DFT results

crystal & system & theory & remark & lower bound on the orders of magnitude by which uptake is faster on Ru(0001) than on HfO2 at 150 °C & lower bound on the orders of magnitude by which uptake is faster on Ru(0001) than on HfO2 at 250 °C & lower bound on the orders of magnitude by which uptake is faster on Ru(0001) than on HfO2 at 350 °C & upper bound on log10 of the uptake-rate ratio, Ru(0001) to HfO2, at 150 °C & upper bound on log10 of the uptake-rate ratio, Ru(0001) to HfO2, at 250 °C & upper bound on log10 of the uptake-rate ratio, Ru(0001) to HfO2, at 350 °C \\
\hline
clean Ru(0001) compared with amorphous HfO2 with an OH density of 6.7 nm⁻² & initial uptake of dichlorobis(cyclopentadienyl)hafnium after the inhibitor bis(dimethylamino)dimethylsilane (100 Pa; a full layer wherever it stays), precursor at 10 Pa & transition-state theory on rev-vdW-DF2//r2SCAN+rVV10 (no better than guessing on published processes) & this method missed its lab check on sticking probabilities; first steps on ideal surfaces, not a film's selectivity; one patch of a glass that a learned potential made; the limits are for a further step that takes 1 s or no time; this approach missed its lab check on selectivity; uptake on HfO2 is rough; uptake on Ru(0001) is rough & 1.9 & 1.0 & 0.4 & 4.2 & 2.7 & 1.7 \\